With r2SCAN+rVV10, we obtain for KBe2GaCl6 (space group C2/c) a dNN(Be–Cl) of 1.95 angstrom, a dNN(Ga–Cl) of 2.97 angstrom and a dNN(K–Cl) of 3.23 angstrom.

With r2SCAN meta-GGA, we obtain for Mg7Cu (space group P-6m2, no. 187) a nearest-neighbour spacing d(Mg–Mg) of 2.98 angstrom and a dNN(Mg–Cu) of 3.02 angstrom.

Calculations on ordered Cs0.25Rb0.75I (space group Pm-3m, no. 221) with r2SCAN+rVV10 yield a dNN(Cs–I) of 3.71 angstrom and a dNN(Rb–I) of 3.71 angstrom.

With r2SCAN meta-GGA, we obtain for SrPH (space group R3m, no. 160) a dNN(P–H) of 1.44 angstrom and a dNN(Sr–H) of 2.70 angstrom.

With r2SCAN meta-GGA, we obtain for Mg15In4Sn (space group P4/mmm, no. 123) a dNN(Mg–In) of 3.15 angstrom, a nearest-neighbour spacing d(Mg–Mg) of 3.15 angstrom and a dNN(Mg–Sn) of 3.15 angstrom.

Calculations on Sr2Cu3Ga (space group Fmmm, no. 69) with r2SCAN meta-GGA yield a nearest-neighbour spacing d(Cu–Cu) of 2.44 angstrom, a dNN(Cu–Ga) of 2.44 angstrom and a dNN(Sr–Cu) of 3.26 angstrom.

With r2SCAN meta-GGA, we obtain for Bi2Cu2O2TeS (space group P4mm, no. 99) a dNN(Bi–O) of 2.30 angstrom, a dNN(Cu–S) of 2.34 angstrom and a dNN(Cu–Te) of 2.71 angstrom.

Calculations on Li2In(HPO4)(PO4) (space group P2_1, no. 4) with r2SCAN meta-GGA yield a dNN(H–O) of 1.04 angstrom, a dNN(P–O) of 1.52 angstrom, a dNN(Li–O) of 1.93 angstrom and a dNN(In–O) of 2.13 angstrom.

With r2SCAN meta-GGA, we obtain for Mg4In15Ga (space group P4/mmm) a dNN(In–Ga) of 3.24 angstrom, a nearest-neighbour spacing d(In–In) of 3.24 angstrom and a dNN(Mg–In) of 3.24 angstrom.

Calculations on K5LiO2S (space group P4/mmm, no. 123) with r2SCAN+rVV10 yield a dNN(Li–O) of 1.76 angstrom, a dNN(K–O) of 2.61 angstrom and a dNN(K–S) of 3.33 angstrom.

Calculations on Tl3LaPu2Se6 (space group C2/m, no. 12) with r2SCAN+rVV10 yield a dNN(Pu–Se) of 2.93 angstrom, a dNN(La–Se) of 3.00 angstrom and a dNN(Tl–Se) of 3.28 angstrom.

With r2SCAN meta-GGA, we obtain for B-type europium sesquioxide a dNN(Eu–O) of 2.23 angstrom.

Calculations on LaNiPdSnSb (space group P4/nmm) with r2SCAN meta-GGA yield a dNN(Ni–Sb) of 2.48 angstrom, a dNN(Ni–Sn) of 2.58 angstrom, a dNN(Pd–Sb) of 2.70 angstrom and a dNN(La–Sb) of 3.37 angstrom.

With r2SCAN meta-GGA, we obtain for Bi3ScTi3O12 (space group Pc, no. 7) a dNN(Ti–O) of 1.75 angstrom, a dNN(Sc–O) of 2.06 angstrom and a dNN(Bi–O) of 2.20 angstrom.

With r2SCAN+rVV10, we obtain for Ba6N3Te (space group P2_1/m, no. 11) a dNN(Ba–N) of 2.46 angstrom and a dNN(Ba–Te) of 3.44 angstrom.

With r2SCAN meta-GGA, we obtain for CaIr2B2 (space group Fddd, no. 70) a dNN(Ir–B) of 2.07 angstrom and a dNN(Ca–B) of 2.98 angstrom.

With r2SCAN+rVV10, we obtain for CaIn8Bi6 (space group R-3, no. 148) a dNN(In–Bi) of 3.07 angstrom and a dNN(Ca–Bi) of 3.39 angstrom.

Calculations on Ni15Zn4Sn (space group P4/mmm, no. 123) with r2SCAN meta-GGA yield a nearest-neighbour spacing d(Ni–Ni) of 2.48 angstrom, a dNN(Ni–Zn) of 2.49 angstrom and a dNN(Ni–Sn) of 2.54 angstrom.

Calculations on C12H10CdN2O8 (space group P2/c, no. 13) with r2SCAN+rVV10 yield a dNN(H–O) of 0.99 angstrom, a dNN(H–C) of 1.08 angstrom, a dNN(C–O) of 1.26 angstrom, a dNN(N–O) of 1.30 angstrom, a dNN(N–C) of 1.36 angstrom and a nearest-neighbour spacing d(C–C) of 1.37 angstrom.

With r2SCAN meta-GGA, we obtain for EuCu9Sn4 (space group I4/mcm, no. 140) a nearest-neighbour spacing d(Cu–Cu) of 2.52 angstrom, a dNN(Cu–Sn) of 2.58 angstrom and a dNN(Eu–Sn) of 3.49 angstrom.

Calculations on Y4RhSb (space group C2/c) with r2SCAN meta-GGA yield a dNN(Y–Rh) of 2.84 angstrom and a dNN(Y–Sb) of 3.19 angstrom.

With r2SCAN meta-GGA, we obtain for WCoRu2 (space group P4/mmm, no. 123) a dNN(Co–Ru) of 2.65 angstrom and a dNN(W–Ru) of 2.65 angstrom.

With r2SCAN meta-GGA, we obtain for Hf2CS MAX phase a dNN(Hf–C) of 2.29 angstrom and a dNN(Hf–S) of 2.66 angstrom.

With r2SCAN meta-GGA, we obtain for Ca3SiN (space group Pm-3m, no. 221) a dNN(Ca–N) of 2.39 angstrom and a dNN(Ca–Si) of 3.38 angstrom.

With r2SCAN meta-GGA, we obtain for ordered CuSe0.5S1.5 (space group Pm, no. 6) a nearest-neighbour spacing d(S–S) of 2.03 angstrom, a dNN(Se–S) of 2.18 angstrom and a dNN(Cu–S) of 2.39 angstrom.

Calculations on La2Pt4Ga3 (space group Cmce, no. 64) with r2SCAN meta-GGA yield a dNN(Pt–Ga) of 2.57 angstrom and a dNN(La–Pt) of 3.03 angstrom.

With r2SCAN meta-GGA, we obtain for Ti4Co5Zn (space group P4/mmm, no. 123) a dNN(Ti–Co) of 2.51 angstrom and a dNN(Co–Zn) of 2.54 angstrom.

Calculations on MgHBr (space group Pbca, no. 61) with r2SCAN+rVV10 yield a dNN(Mg–H) of 1.90 angstrom and a dNN(Mg–Br) of 2.69 angstrom.

With r2SCAN meta-GGA, we obtain for Cs3Zn2PaO6 (space group P-3m1) a dNN(Zn–O) of 1.87 angstrom, a dNN(Pa–O) of 2.19 angstrom and a dNN(Cs–O) of 3.06 angstrom.

Calculations on V4W3Fe (space group P4/mmm, no. 123) with r2SCAN meta-GGA yield a dNN(V–Fe) of 2.59 angstrom and a dNN(V–W) of 2.64 angstrom.

Calculations on La8RhIr5 (space group I-4, no. 82) with r2SCAN meta-GGA yield a dNN(La–Ir) of 2.86 angstrom and a dNN(La–Rh) of 2.87 angstrom.

Calculations on NaCa2CrCl8 (space group P2/m, no. 10) with r2SCAN+U+rVV10 yield a dNN(Cr–Cl) of 2.36 angstrom, a dNN(Na–Cl) of 2.62 angstrom and a dNN(Ca–Cl) of 2.65 angstrom.